Calculated properties

r2SCAN ΔSCF gives Al on Y's site next to interstitial O in cubic Y2O3 (space group Ia-3) (charge 0, on the Y site with 6 O at 2.25 to 2.33 Å, atom: Al with 5 O at 1.83 to 2.09 Å, part of the defect) (remark: such values missed their lab check, which had only other elements) a core-level Al 2p binding-energy shift (relative to Al on Y's site at charge 0) of 0.13 eV, an initial-state part of the Al 2p shift (relative to Al on Y's site at charge 0) of 0.17 eV and a final-state (screening) part of the Al 2p shift (relative to Al on Y's site at charge 0) of -0.04 eV.

HSE06 ΔSCF gives an Al atom (bonded to 3 O at 1.68 to 1.74 Å and 1 S at 2.21 Å; bonded to the added S; 2.2 Å into the amorphous Al2O3 from the interface) at an O vacancy with added S (charge 0; 0.3 Å into the amorphous Al2O3 from the interface) in a stack of amorphous Al2O3/amorphous InGaZnO4 heterostructure (remark: atoms' shifts narrowly missed their lab check; one small model of the interface; includes a wider rearrangement of the stack; the frozen core made Al's shifts 12% off in test molecules) a core-level Al 2p binding-energy shift (relative to the same atom without the defect) of -0.32 eV.

PBEsol ΔSCF on HSE06 geometries predicts that an Al atom (bonded to 3 N at 1.85 Å; 2.1 Å from the defect's centre; 1.4 Å into the Al0.25Ga0.75N from the interface at the Ga face (0001) of GaN) at an N vacancy (charge +1; 3.5 Å into the Al0.25Ga0.75N from the interface at the Ga face (0001) of GaN) in a stack of pseudomorphic Al0.25Ga0.75N on GaN(0001) (remark: atoms' shifts narrowly missed their lab check; one small model of the interface; the alloy is an ordered stand-in; the frozen core made Al's shifts 12% off in test molecules) has a core-level Al 2p binding-energy shift (relative to the same atom without the defect) of 0.76 eV, an initial-state part of the Al 2p shift (relative to the same atom without the defect) of 1.09 eV and a final-state (screening) part of the Al 2p shift (relative to the same atom without the defect) of -0.33 eV.

HSE06 ΔSCF gives an Al atom (bonded to 3 N at 1.87 to 1.88 Å and 1 Se at 2.38 Å; bonded to the added Se; 1.0 Å into the Al0.25Ga0.75N from the interface at the metal face (0001) of Al0.25Ga0.75N) at an N dangling bond (backed by two Si and one Al) with Se in place of the N (charge 0; 1.4 Å into the amorphous Si3N4 from the interface at the metal face (0001) of Al0.25Ga0.75N) in a stack of Al0.25Ga0.75N capped with Si3N4 on its polar surfaces (remark: atoms' shifts narrowly missed their lab check; one small model of the interface; the frozen core made Al's shifts 12% off in test molecules) a core-level Al 2p binding-energy shift (relative to the mean line inside the Al0.25Ga0.75N without the defect) of 0.00 eV.

r2SCAN ΔSCF predicts that a vacancy–Sc defect pair (V_N–Sc_Al) in AlN (charge +1, atom: Al with 3 N at 1.85 to 1.88 Å, 1.9 Å from the defect) (remark: such values missed their lab check, which had only other elements) has a core-level Al 2p binding-energy shift (relative to the perfect crystal) of 0.59 eV, an initial-state part of the Al 2p shift (relative to the perfect crystal) of 1.01 eV and a final-state (screening) part of the Al 2p shift (relative to the perfect crystal) of -0.42 eV.

PBEsol ΔSCF on r2SCAN geometries predicts that a vacancy–Hf defect pair (V_O–Hf_Al) in α-Al2O3 (charge +1, atom: Al with 5 O at 1.84 to 1.99 Å, 1.9 Å from the defect) (remark: such values missed their lab check, which had only other elements) has a core-level Al 2p binding-energy shift (relative to the perfect crystal) of -0.21 eV.

PBEsol ΔSCF on HSE06 geometries predicts that an Al atom (bonded to 2 H at 1.75 to 1.87 Å and 4 O at 1.84 to 1.91 Å; bonded to the added H; 0.3 Å into the amorphous Al2O3 from the interface) at an O vacancy with added 2 H (charge 0; 1.3 Å into the amorphous Al2O3 from the interface) in a stack of amorphous Al2O3 on amorphous SiO2 (remark: atoms' shifts narrowly missed their lab check; one small model of the interface; the frozen core made Al's shifts 12% off in test molecules) has a core-level Al 2p binding-energy shift (relative to the same atom without the defect) of -0.04 eV, an initial-state part of the Al 2p shift (relative to the same atom without the defect) of 0.22 eV and a final-state (screening) part of the Al 2p shift (relative to the same atom without the defect) of -0.26 eV.

r2SCAN ΔSCF on HSE06 geometries gives an Al atom (bonded to 3 O at 1.78 to 1.89 Å and 1 Hf at 3.10 Å; 1.4 Å from the defect's centre; at the interface) at an O vacancy (charge 0; 0.1 Å into the amorphous Al2O3 from the interface) in a stack of amorphous HfO2/amorphous Al2O3 heterostructure (remark: atoms' shifts narrowly missed their lab check; one small model of the interface; a lower structure may be missing; the frozen core made Al's shifts 12% off in test molecules) a core-level Al 2p binding-energy shift (relative to the same atom without the defect) of -0.99 eV.

PBEsol ΔSCF on HSE06 geometries gives an Al atom (bonded to 4 O at 1.72 to 1.87 Å; 2.0 Å from the defect's centre; 0.8 Å into the amorphous Al2O3 from the interface) at an O vacancy (charge +2; 0.6 Å into the amorphous In3GaZn2O8 from the interface) in a stack of amorphous Al2O3/amorphous In3GaZn2O8 heterostructure (remark: atoms' shifts narrowly missed their lab check; one small model of the interface; includes a wider rearrangement of the stack; atoms move off their sites; the frozen core made Al's shifts 12% off in test molecules) a core-level Al 2p binding-energy shift (relative to the mean line inside the amorphous Al2O3 without the defect) of 1.01 eV, an initial-state part of the Al 2p shift (relative to the mean line inside the amorphous Al2O3 without the defect) of 1.06 eV and a final-state (screening) part of the Al 2p shift (relative to the mean line inside the amorphous Al2O3 without the defect) of -0.05 eV.